RPBE gives S on a Si site at the Σ5 (310)[001] symmetric tilt grain boundary of CaF2-type NiSi2 (one segregated atom for every 0.92 nm² of boundary) (remark: not checked against measurements) a segregation energy from a substitutional site in bulk NiSi2 (negative if bound) (most stable site) of -0.87 eV. DFT-r2SCAN gives C substituting for Si at the coincidence interface of Si-terminated NiSi2(111) with Ti-terminated TiN(111) (substituting for Si 0.4 Å from the interface plane, one solute atom per 0.88 nm², matched at 7:12 surface cells, rotated by 10.9°, TiN strained by -2.8% and -2.8%) (remark: not checked against measurements; an idealized interface, with no sites tried inside the TiN) a segregation energy from a substitutional site in bulk NiSi2 (negative if bound) of -1.14 eV.